First-principles data

r²SCAN+rVV10 predicts that triclinic Ca2 Cl6 Cr1 (space group P-1, triclinic) has a largest atomic moment of 3.43 μB, a magnetisation of 0.00 T and a lead of parallel spins over the best other order of -2 meV per magnetic atom.
r2SCAN gives orthorhombic Rh1 Ru2 V1 (space group Cmcm, orthorhombic) a largest atomic moment of 0.55 μB, a magnetisation of 0.08 T, a size of the spin polarisation at Fermi level of 1 % and a lead of parallel spins over the best other order of 7 meV per magnetic atom.
r2SCAN predicts that tetragonal Au3 Co3 Ga4 Zn2 (space group P4/mmm, tetragonal) has a largest atomic moment of 0.91 μB, a magnetisation of 0.00 T, a size of the spin polarisation at Fermi level of 0.0 % and a lead of parallel spins over the best other order of -5 meV per magnetic atom.
r²SCAN+U predicts that orthorhombic Co1 Mg1 O6 Te2 (space group Pmc2_1, orthorhombic) has a largest atomic moment of 2.60 μB, a magnetisation of 0.00 T and a lead of parallel spins over the best other order of -1 meV per magnetic atom.
r²SCAN+rVV10 gives triclinic Fe1 Li1 S2 (space group P1, triclinic) a largest atomic moment of 3.54 μB, a magnetisation of 0.00 T and a lead of parallel spins over the best other order of -348 meV per magnetic atom.
r2SCAN gives Sc2Cl3 (space group P6322) (remark: the magnetic order is undecided) a largest atomic moment of 0.23 μB, a magnetisation of 0.00 T, a size of the spin polarisation at Fermi level of 81 % and a lead of parallel spins over the best other order of 2 meV per magnetic atom.
r2SCAN gives LuCo5 (space group F-43m) a largest atomic moment of 1.96 μB, a magnetisation of 1.19 T, a size of the spin polarisation at Fermi level of 74 % and a lead of parallel spins over the best other order of 126 meV per magnetic atom.
r²SCAN+U predicts that tetragonal Ba1 Co2 O5 Y1 (space group P4/mmm, tetragonal) has a largest atomic moment of 2.22 μB, a magnetisation of 0.00 T, a size of the spin polarisation at Fermi level of 0.0 % and a lead of parallel spins over the best other order of -37 meV per magnetic atom.
r²SCAN+U gives monoclinic Ba2 Fe1 Nd1 O5 (space group P2_1/c, monoclinic) (remark: 4f moments left out) a largest atomic moment of 3.72 μB, a magnetisation of 0.00 T and a lead of parallel spins over the best other order of -2 meV per magnetic atom.
r2SCAN gives orthorhombic Cl5 N1 Tc2 (space group Cmcm, orthorhombic) (remark: the magnetic order is undecided) a largest atomic moment of 0.51 μB, a magnetisation of 0.13 T, a size of the spin polarisation at Fermi level of 100 % and a lead of parallel spins over the best other order of 0.0 meV per magnetic atom.
r2SCAN gives trigonal H6 La1 Ni5 (space group P3m1, trigonal) (remark: the magnetic order is undecided) a largest atomic moment of 0.34 μB, a magnetisation of 0.10 T and a size of the spin polarisation at Fermi level of 3 %.
r2SCAN predicts that tetragonal Be1 Cs2 Mn2 Se4 (space group P4_2/nnm, tetragonal) has a largest atomic moment of 4.19 μB, a magnetisation of 0.00 T and a lead of parallel spins over the best other order of -100 meV per magnetic atom.
r2SCAN predicts that rhombohedral K1 Li6 Mo1 O6 (space group R-3m, rhombohedral) (remark: the magnetic order is undecided) has a largest atomic moment of 0.55 μB, a magnetisation of 0.08 T and a lead of parallel spins over the best other order of 0.0 meV per magnetic atom.
r2SCAN gives SrCuO3 (space group Pm-3m) (remark: the magnetic order is undecided) a largest atomic moment of 0.12 μB, a magnetisation of 0.07 T, a size of the spin polarisation at Fermi level of 48 % and a lead of parallel spins over the best other order of 2 meV per magnetic atom.
PBE predicts that orthorhombic Al1 Co3 Fe1 Si1 (space group Immm, orthorhombic) has a largest atomic moment of 2.83 μB, a magnetisation of 1.03 T, a size of the spin polarisation at Fermi level of 71 % and a lead of parallel spins over the best other order of 78 meV per magnetic atom.
r2SCAN predicts that tetragonal Co2 Fe1 Ga5 (space group P4_2/m, tetragonal) has a largest atomic moment of 2.93 μB, a magnetisation of 0.39 T, a size of the spin polarisation at Fermi level of 54 % and a lead of parallel spins over the best other order of 10.6 meV per magnetic atom.
PBE gives orthorhombic Cl3 Cr1 K1 (space group Pnma, orthorhombic) a largest atomic moment of 3.38 μB, a magnetisation of 0.00 T and a lead of parallel spins over the best other order of -11 meV per magnetic atom.
r²SCAN+U+rVV10 predicts that CsVMoCl6 (space group P3m1) has a largest atomic moment of 2.41 μB, a magnetisation of 0.00 T and a lead of parallel spins over the best other order of -154 meV per magnetic atom.
PBE gives Gd3O2NH2 (space group R3m) a largest atomic moment of 6.79 μB, a magnetisation of 0.00 T and a lead of parallel spins over the best other order of -9 meV per magnetic atom.
r2SCAN predicts that hexagonal Co4 Mn1 Ni1 (space group P-6, hexagonal) has a largest atomic moment of 3.34 μB, a magnetisation of 1.95 T, a size of the spin polarisation at Fermi level of 76 % and a lead of parallel spins over the best other order of 43 meV per magnetic atom.
Experiment gives Fe2O3 (maghemite) a saturation magnetisation of 0.535 T. Experiment gives Fe2O3 (α, corundum, R-3c) an ordered moment of 5 μB (for Fe). r²SCAN+U predicts that Fe2O3 (space group I41/amd) has a largest atomic moment of 3.91 μB, a magnetisation of 1.04 T and a lead of parallel spins over the best other order of -168 meV per magnetic atom.
r2SCAN gives tetragonal Cs3 H5 Mn1 (space group I4/mcm, tetragonal) a largest atomic moment of 3.44 μB, a magnetisation of 0.00 T and a lead of parallel spins over the best other order of -7 meV per magnetic atom.
r²SCAN+D3 predicts that rhombohedral Br2 P1 Ti2 (space group R-3m, rhombohedral) has a largest atomic moment of 0.56 μB, a magnetisation of 0.00 T, a size of the spin polarisation at Fermi level of 0.0 % and a lead of parallel spins over the best other order of -11 meV per magnetic atom.
r²SCAN+U gives rhombohedral Ni13 O14 (space group R-3, rhombohedral) a largest atomic moment of 1.67 μB, a magnetisation of 0.00 T, a size of the spin polarisation at Fermi level of 100 % and a lead of parallel spins over the best other order of -48 meV per magnetic atom.
r2SCAN gives orthorhombic As2 Ge1 Li4 Mn2 Zn1 (space group Imm2, orthorhombic) a largest atomic moment of 4.01 μB, a magnetisation of 0.00 T, a size of the spin polarisation at Fermi level of 16 % and a lead of parallel spins over the best other order of -371 meV per magnetic atom.
r²SCAN+U+rVV10 predicts that monoclinic Cl3 Cr1 S1 V1 (space group C2/c, monoclinic) has a largest atomic moment of 2.85 μB, a magnetisation of 0.00 T and a lead of parallel spins over the best other order of -59.6 meV per magnetic atom.
r²SCAN+rVV10 gives hexagonal Br3 Ti1 (space group P6_3/mcm, hexagonal) (remark: the magnetic order is undecided) a largest atomic moment of 0.87 μB, a magnetisation of 0.10 T and a lead of parallel spins over the best other order of 0.0 meV per magnetic atom.
r²SCAN+U gives monoclinic Cl2 Mn1 (space group P2/m, monoclinic) a largest atomic moment of 4.52 μB, a magnetisation of 0.56 T and a lead of parallel spins over the best other order of -14 meV per magnetic atom.
r2SCAN predicts that hexagonal B5 Ce1 Ir6 (space group P-6, hexagonal) has a largest atomic moment of 0.82 μB, a magnetisation of 0.07 T, a size of the spin polarisation at Fermi level of 30 % and a lead of parallel spins over the best other order of 1.3 meV per magnetic atom.
In experiments on NdNiO3 (Pnma), the ordered moment is 2 μB (perovskite, for Nd, 0.2 K, large-moment Nd site). r2SCAN predicts that perovskite NdNiO3 (space group Pnma, orthorhombic) (remark: 4f moments left out) has a largest atomic moment of 0.97 μB, a magnetisation of 0.21 T, a size of the spin polarisation at Fermi level of 100 % and a lead of parallel spins over the best other order of 16 meV per magnetic atom.
r2SCAN gives cubic C1 Cu1 Mn3 (space group Pm-3m, cubic) a largest atomic moment of 3.10 μB, a magnetisation of 0.00 T, a size of the spin polarisation at Fermi level of 0.0 % and a lead of parallel spins over the best other order of -4.8 meV per magnetic atom.
As measured, MnO (rock-salt, Fm-3m) has an ordered moment of 4.7 μB (for Mn). r²SCAN+U gives MnO (space group P42/mnm) a largest atomic moment of 3.99 μB, a magnetisation of 0.00 T and a lead of parallel spins over the best other order of -124 meV per magnetic atom.